DFT results

We ran DFT (r2SCAN) on triclinic As$_9$Se$_4$S$_2$ (P$\bar{1}$) and found that its unit-cell parameter a is 6.397 Å, its unit-cell parameter b is 6.608 Å, its c is 9.557 Å, its theoretical density is 5.083 g/cc and its average nearest-neighbor distance is 2.431 Å.
When cubic V$_3$Co (Pm$\bar{3}$n) ((110) biaxial strain, ε$_∥$ = +2%, ε$_⊥$ = 0) is calculated with HISS, the electronic DOS in a window of about ±0.2 eV centered on the Fermi energy is 0.264 states/eV per atom, the strain energy is 16.91 meV atom⁻¹ and the ⟨σ$_∥$⟩ (tension positive) is 10.80 GPa.
We ran hybrid DFT (HSE06) on Cu2SnTe3 (Imm2) (at 3 GPa) and found that its atomic volume is 27.5 Å³/atom.
When IrCu6 (R-3m) is calculated with PET-MAD-S 1.6 (machine-learned potential), the atomic volume is 12.0 Å³/atom.
We ran RPA@r2SCAN on hexagonal Re$_2$GaC (P$\bar{6}$m2) and found that its enthalpy of formation is 0.16 eV per atom.
We ran MACE-MPA-0 (machine-learned potential) on PbMgSn2S4 (Cmmm) and found that its incompressibility is 57 GPa.
We ran MACE-MPA-0 (machine-learned potential) on orthorhombic ZrTaTi$_6$ (Amm2) (remark: without LO-TO splitting) and found that its maximum zone-center phonon frequency (no LO-TO splitting) is 169 cm^-1.
We ran DFT (r2SCAN) on delta-molybdenum mononitride (P6$_3$mc) (at a pressure of 20 GPa) and found that its electronic DOS in a window of about ±0.4 eV centered on the Fermi energy is 0.357 states/eV per atom.